Al6W2Ta in C222, orthorhombic | PET-MAD-S 1.6 (machine-learned potential) | formation energy per atom -0.07 eV per atom
AuTaF6 in P42/mcm | DFT-HSE06 | formation energy per atom -2.63 eV per atom
Cr2Cu2Ca2TeS5 in Pm, monoclinic | DFT-HSE06 | formation energy per atom -1.14 eV per atom
Sn3Ni3In in Cm, monoclinic | DFT-PBEsol | formation energy per atom -0.26 eV per atom
Mn3Sr2Sb2O2 in I4/mmm, tetragonal, magnetic ordering: ferromagnetic | MS-PBEl (remark: doubtful: it includes the strain energy of another functional's geometry) | formation energy per atom -1.20 eV per atom
PdCu4Ag in F-43m | DFT (LDA) | formation energy per atom 0.02 eV per atom
Bi2PdCs2 in Cmcm, orthorhombic | DFT-PBEsol | formation energy per atom -0.40 eV per atom
CrS2 in Pa-3, cubic | DFT (LDA) (remark: doubtful: it includes the strain energy of another functional's geometry) | formation energy per atom -0.65 eV per atom